DFT results

| formula | system | functional | remark | core-level Pt 4f7/2 binding energy (from the Fermi level, calibrated to one measured line) [eV] | core-level Pt 4f7/2 binding-energy shift (relative to the substrate's own line) [eV] | initial-state part of the Pt 4f7/2 shift (relative to the substrate's own line) [eV] | final-state (screening) part of the Pt 4f7/2 shift (relative to the substrate's own line) [eV] |
|---|---|---|---|---|---|---|---|
| adsorbate-free Pt (111) facet | surface Pt atom (bonded to 9 Pt, and to Cl of the adsorbate; level with the adsorbate-free surface's top heavy atom; one of 4 alike) beside the adsorbed product of the step BCl3 → BCl2* + Cl*, θ = 0.94 nm⁻² | r2SCAN ΔSCF on r2SCAN+rVV10 geometries | its lab check passed, but had no case like this; the program warned about the relaxation's electronic state; the product may have lower forms | 71.02 | -0.04 | -0.19 | 0.15 |